Task: estimate the optB88-vdW//r2SCAN+rVV10 result for the reaction RuO4 → RuO3* + O* on (110)-oriented Mo with a (2×1) superstructure of O in threefold hollows (one O per two surface Mo atoms) (in-plane cell area 1.12 nm²) (remark: not checked against measurements; other bonds change too).
Answer: reaction energy (from the separated reactants to the adsorbed products) -6.10 eV